{"compound": "1T-niobium(IV) telluride", "system": "two-dimensional crystal, 1L nanosheet", "method": "PBEsol+DMFT", "largest lasting moment of a d shell in the paramagnet [μB]": 0.261, "largest instantaneous moment of a d shell [μB]": 1.777, "mass enhancement of the quasiparticles": 1.179}
{"compound": "CaLa2CrO6", "space_group": "R-3", "method": "PBEsol+DMFT", "largest lasting moment of a d shell in the paramagnet [μB]": 1.951, "largest instantaneous moment of a d shell [μB]": 2.285}
{"compound": "triiron aluminide", "space_group": "No. 63", "method": "PBEsol+DMFT", "largest lasting moment of a d shell in the paramagnet [μB]": 1.384, "largest instantaneous moment of a d shell [μB]": 2.138, "mass enhancement of the quasiparticles": 3.392}
{"compound": "Hf2MoFe3", "space_group": "R-3m", "system": "neutral Hf-on-Fe antisite, 24-atom cell", "method": "PBEsol+DMFT", "remark": "not the ground state", "largest lasting moment of a d shell in the paramagnet [μB]": 0.747, "largest instantaneous moment of a d shell [μB]": 1.957}
{"compound": "AgRhF5", "space_group": "No. 15", "system": "neutral rhodium monovacancy, calculated in a cell of 28 atoms", "method": "PBEsol+DMFT", "largest lasting moment of a d shell in the paramagnet [μB]": 0.884, "largest instantaneous moment of a d shell [μB]": 1.367}
{"compound": "BaAg2VSeS3", "space_group": "No. 1", "method": "PBEsol+DMFT", "largest lasting moment of a d shell in the paramagnet [μB]": 1.259, "largest instantaneous moment of a d shell [μB]": 2.012, "mass enhancement of the quasiparticles": 2.299}
{"compound": "CoCuSn4", "space_group": "No. 123", "method": "PBEsol+DMFT", "largest lasting moment of a d shell in the paramagnet [μB]": 0.176, "largest instantaneous moment of a d shell [μB]": 1.355, "mass enhancement of the quasiparticles": 1.216}
{"compound": "Cu2Cr3SbS8", "space_group": "R-3m", "system": "Zn substituting for Cu, 1 in 4", "method": "PBEsol+DMFT", "largest lasting moment of a d shell in the paramagnet [μB]": 2.951, "largest instantaneous moment of a d shell [μB]": 3.207}
{"compound": "AuTlS2", "space_group": "No. 127", "system": "cobalt atom occupying a gold lattice site, substitution level 1/8", "method": "PBEsol+DMFT", "largest lasting moment of a d shell in the paramagnet [μB]": 2.075, "largest instantaneous moment of a d shell [μB]": 2.274}
{"compound": "TiCr2TeS5", "space_group": "No. 8", "method": "PBEsol+DMFT", "largest lasting moment of a d shell in the paramagnet [μB]": 2.768, "largest instantaneous moment of a d shell [μB]": 3.096}
{"compound": "Fe2RhAu", "space_group": "No. 139", "system": "(100) surface, film thickness 5.7 Å", "method": "PBEsol+DMFT", "largest lasting moment of a d shell in the paramagnet [μB]": 2.824, "largest instantaneous moment of a d shell [μB]": 2.953}
{"compound": "Ti4InSnC2", "space_group": "No. 187", "system": "magnesium atom occupying an indium lattice site, substitution level 1/4", "method": "PBEsol+DMFT", "largest lasting moment of a d shell in the paramagnet [μB]": 0.086, "largest instantaneous moment of a d shell [μB]": 1.580}
{"compound": "Li2MnTeO6", "space_group": "R3", "system": "P substituting for O (site 2 of 2), 8.33% P", "method": "PBEsol+DMFT", "largest lasting moment of a d shell in the paramagnet [μB]": 3.219, "largest instantaneous moment of a d shell [μB]": 3.433}
{"compound": "Ba3TiFe2O9", "space_group": "No. 164", "system": "neutral iron monovacancy, calculated in a cell of 30 atoms", "method": "PBEsol+DMFT", "largest lasting moment of a d shell in the paramagnet [μB]": 2.943, "largest instantaneous moment of a d shell [μB]": 3.202}
{"compound": "MgMn6Sn6", "space_group": "P6/mmm", "system": "Si substituting for Sn (site 1 of 3), 5.56% Si", "method": "PBEsol+DMFT", "largest lasting moment of a d shell in the paramagnet [μB]": 2.409, "largest instantaneous moment of a d shell [μB]": 2.878}
{"compound": "YFeSi", "space_group": "No. 129", "system": "(100) surface, film thickness 8.0 Å", "method": "PBEsol+DMFT", "largest lasting moment of a d shell in the paramagnet [μB]": 0.888, "largest instantaneous moment of a d shell [μB]": 1.867, "mass enhancement of the quasiparticles": 1.669}